DFT results

Within ωB97M-V//ωB97X-D3(BJ), gaseous PH2(hmds) (name: (bis(trimethylsilyl)amino)phosphine) (remark: the ion is at best metastable) is found to have a P(3p) character of the attached electron's orbital after anion fragmentation of 64 %, a N(2p) character of the attached electron's orbital after anion fragmentation of 24 % and a spatial extent (rms radius) of the excess-electron orbital in the fragmented anion of 2.1 Å.